Simulation summary

With transition-state theory on HSE06-D3(BJ)//r2SCAN+rVV10, we obtain for the reaction Si-O-H* + InMe3 → Si-O-InMe2* + CH4 (next cycle's ligand exchange; following O-H* + SiCl4 → O-SiCl3* + HCl and then O-SiCl3* + H2O → O-SiCl2(OH)* + HCl and then O-SiCl2(OH)* + H2O → O-SiCl(OH)2* + HCl and then O-SiCl(OH)2* + H2O → O-Si(OH)3* + HCl; the grafted Si is bonded to one O of the surface) on α-cristobalite SiO₂(101) surface with 4.9 single silanol groups/nm² (cell area 1.63 nm²) (remark: r2SCAN+rVV10 missed its lab check on barriers) a lg(k/s⁻¹) for passage over the barrier from the adsorbed state at 300 °C of 7.6 and a lg(k/s⁻¹) for passage over the barrier from the adsorbed state at 400 °C of 8.4. Calculations on the etch step (*N)2(*NH)Si(NH2) + HF(g) + MeOH(g) → (*N)2(*NH)SiF + CH3OH(g) + NH3(g) (HF replacing NH2, with MeOH as the proton's relay) on β-phase Si₃N₄(0001) with mixed surface termination, 6.0 NH₂ plus 6.0 NH per nm² (1.50 nm² supercell) with transition-state theory on rev-vdW-DF2//r2SCAN+rVV10 (remark: r2SCAN+rVV10 missed its lab check on barriers; other bonds change too) yield a lg(k/s⁻¹) at 25 °C, reactant already adsorbed of -8.8, a lg(k/s⁻¹) at 250 °C, reactant already adsorbed of 0.6 and a lg(k/s⁻¹) at 600 °C, reactant already adsorbed of 5.7.